Task: estimate the SCAN result for a (110)-oriented gallium arsenide surface (12.2 Å film) (remark: doubtful: it includes the strain energy of another functional's geometry).
Answer: surface energy γ 0.71 J m⁻²
As measured, the (110) surface of GaAs (F-43m) has a surface energy of 0.87 J/m² ((110) face, fracture energy, fracture experiments).